First-principles data

With DFT-PBEsol, we obtain for Sn2Cd3SSe4 in R3m, no. 160 (remark: without LO-TO splitting) a highest Γ-point phonon frequency of 206 1/cm.